First-principles data

| Crystal | Case | Theory | Remark | Result |
|---|---|---|---|---|
| RuAl thermal ALD with alternating Ru$_{3}$(CO)$_{12}$ and AlH(CH$_{3}$)$_{2}$ pulses, Ru$_{3}$(CO)$_{12}$ first, on Al-terminated RuAl(100) | doses: 10 Pa for 2 s then 100 Pa for 10 s, with 5 s purges | a mean-field microkinetic model on rev-vdW-DF2 (worse than guessing on published processes) | this model missed its lab check; growth from the precursor alone may be false; the model has no sink for the precursor's carbon, so any that stays limits growth; some by-products' volatility is assumed; no growth of RuAl, with solid Al2O3 favoured; that may be false, as this functional puts deposition too far uphill; the co-reactant alone keeps depositing its own metal | net Al growth per cycle at 300 °C 0.93 atoms/nm²; net Ru growth per cycle at 300 °C 0.00 atoms/nm² |
| RhAl thermal ALD with alternating RhF$_{6}$ and Al(CH$_{3}$)$_{3}$ pulses, RhF$_{6}$ first, on RhAl(110) with mixed Al–Rh termination | doses: 10 Pa for 2 s then 100 Pa for 10 s, with 5 s purges | a mean-field microkinetic model on r2SCAN+rVV10//rev-vdW-DF2 (worse than guessing on published processes) | this model missed its lab check; saturation is unsure, as dense layers rebuild the surface; no growth of RhAl, with solid C favoured; that may be false, as this functional puts deposition too far uphill; the co-reactant alone keeps depositing its own metal; a gap in growth may be false, as a full layer can jam in the model | net Al growth per cycle at 400 °C 0.00 atoms/nm²; net Rh growth per cycle at 400 °C 0.00 atoms/nm² |
| Al$_{3}$Ti thermal ALD with alternating TiF$_{4}$ and Al(CH$_{3}$)$_{3}$ pulses, TiF$_{4}$ first, on Al-terminated Al$_{3}$Ti(110) | doses: 10 Pa for 2 s then 100 Pa for 10 s, with 5 s purges | a mean-field microkinetic model on rev-vdW-DF2 (worse than guessing on published processes) | this model missed its lab check; saturation is unsure, as dense layers rebuild the surface; no growth of Al3Ti, with solid TiC favoured; that may be false, as this functional puts deposition too far uphill | net Al growth per cycle at 200 °C 0.00 atoms/nm²; net Ti growth per cycle at 200 °C 0.00 atoms/nm² |
| thermal ALD of CoAl on Al/Co-terminated CoAl(110) from CoCp2, then Al(CH3)3 | doses: 10 Pa for 2 s then 100 Pa for 10 s, with 5 s purges | a mean-field microkinetic model on r2SCAN+rVV10//rev-vdW-DF2 (worse than guessing on published processes) | this model missed its lab check; the model has no sink for the precursor's carbon, so any that stays limits growth; the slab's lower magnetic state isn't used; no growth of CoAl, with solid C favoured; that may be false, as this functional puts deposition too far uphill | net Al growth per cycle at 400 °C 0.00 atoms/nm²; net Co growth per cycle at 400 °C 0.00 atoms/nm² |
| thermal ALD of Al3Sc on Al/Sc-terminated Al3Sc(111) from ScCp2Cl, then AlCl3, then H2 | doses: 10 Pa for 2 s then 100 Pa for 10 s then 100 Pa for 10 s, with 5 s purges | a mean-field microkinetic model on RPBE//rev-vdW-DF2 (worse than guessing on published processes) | this model missed its lab check; the model has no sink for the precursor's carbon, so any that stays limits growth; no growth of Al3Sc; that may be false, as this functional puts deposition too far uphill | net Al growth per cycle at 200 °C -0.21 atoms/nm²; net Sc growth per cycle at 200 °C -0.072 atoms/nm² |
| thermal ALD of NiAl on Al/Ni-terminated NiAl(110) from Ni(CH2CHCH2)2, then Al(CH3)3, then H2 | doses: 10 Pa for 2 s then 100 Pa for 10 s then 100 Pa for 10 s, with 5 s purges | a mean-field microkinetic model on rev-vdW-DF2 (worse than guessing on published processes) | this model missed its lab check; growth from the precursor alone may be false; the model has no sink for the precursor's carbon, so any that stays limits growth; self-limited growth, off the film's composition, with solid C favoured; the amount may depend on the film's assumed reach | net Al growth per cycle at 400 °C 4.4 atoms/nm²; net Ni growth per cycle at 400 °C 2.0 atoms/nm² |
| thermal ALD, film: IrAl, starting surface: IrAl(110), mixed Al/Ir termination, pulse sequence: Ir(CH2CHCH2)(CO)3, AlCl3, H2 | doses: 10 Pa for 2 s then 100 Pa for 10 s then 100 Pa for 10 s, with 5 s purges | a mean-field microkinetic model on optB88-vdW//rev-vdW-DF2 (worse than guessing on published processes) | this model missed its lab check; growth from the precursor alone may be false; the model has no sink for the precursor's carbon, so any that stays limits growth; self-limited growth, off the film's composition | net Al growth per cycle at 200 °C 0.00 atoms/nm²; net Ir growth per cycle at 200 °C 5.0 atoms/nm²; net Al growth per cycle at 300 °C 1.1 atoms/nm²; net Ir growth per cycle at 300 °C 4.8 atoms/nm²; net Al growth per cycle at 400 °C 0.38 atoms/nm²; net Ir growth per cycle at 400 °C 8.0 atoms/nm² |
| thermal ALD of CuAl2 on Al-terminated θ-CuAl2(001) from Cu(dmap)2, then Al(CH3)3, then H2 | doses: 10 Pa for 2 s then 100 Pa for 10 s then 100 Pa for 10 s, with 5 s purges, dmap: 1-dimethylamino-2-propoxide | a mean-field microkinetic model on r2SCAN+rVV10//rev-vdW-DF2 (worse than guessing on published processes) | this model missed its lab check; the precursor already loosens a ligand as it lands; the model has no sink for the precursor's carbon, so any that stays limits growth; saturation is unsure, as dense layers rebuild the surface; growth, off the film's composition, with solid Al2O3 favoured; the co-reactant alone keeps depositing its own metal | net Al growth per cycle at 300 °C 0.65 atoms/nm²; net Cu growth per cycle at 300 °C 0.19 atoms/nm² |
| thermal ALD of TiAl on Al-terminated γ-TiAl(110) from TiCpCl3, then Al(CH3)3 | doses: 10 Pa for 2 s then 100 Pa for 10 s, with 5 s purges | a mean-field microkinetic model on r2SCAN+rVV10//rev-vdW-DF2 (worse than guessing on published processes) | this model missed its lab check; the model has no sink for the precursor's carbon, so any that stays limits growth; the slab's lower magnetic state isn't used; the cycles deposit an excess of the co-reactant's metal, with solid C favoured; the co-reactant alone keeps depositing its own metal | net Al growth per cycle at 400 °C 10 atoms/nm²; net Ti growth per cycle at 400 °C 0.00 atoms/nm² |
| thermal ALD of Al3Ta on Al-terminated Al3Ta(110) from Ta(CH3)3Cl2, then AlH(CH3)2 | doses: 10 Pa for 2 s then 100 Pa for 10 s, with 5 s purges | a mean-field microkinetic model on r2SCAN+rVV10//rev-vdW-DF2 (worse than guessing on published processes) | this model missed its lab check; growth from the precursor alone may be false; the model has no sink for the precursor's carbon, so any that stays limits growth; saturation is unsure, as dense layers rebuild the surface; self-limited growth, with solid TaC favoured | net Al growth per cycle at 200 °C 8.5 atoms/nm²; net Ta growth per cycle at 200 °C 2.8 atoms/nm² |